Calculated properties

LiSbO$_{2}$ (100) [No. 14] | r²SCAN+rVV10 | ionization energy: 5.69 eV
CsTlBa$_{2}$V$_{2}$O$_{8}$ (101) [No. 4] | r2SCAN | ionization energy: 5.36 eV
Al$_{5}$RhTe$_{3}$O$_{18}$ (010) [No. 35] | r2SCAN | ionization energy: 7.20 eV
Na$_{2}$SrS$_{2}$ (0001) [No. 164] | r2SCAN | ionization energy: 3.72 eV